{"compound": "TaAg", "space_group": "Cmme", "method": "rVV10", "density of states within about 0.4 eV of the Fermi energy [states/eV per atom]": 0.708}